First-principles data

DFT (PBE) gives InGaAl2P4 (#6) (Pm chemical order, 46% hetero-pairs) (remark: doubtful: it includes the strain energy of another functional's geometry) an energy difference ΔE with respect to the Pm arrangement having 62% dissimilar-atom pairs of 0.963 meV/atom.
MEAM (force field) gives MnFe2Ni2 (#107) (+1% axial strain in the [001] direction) a volume per atom of 11.6 A^3/atom.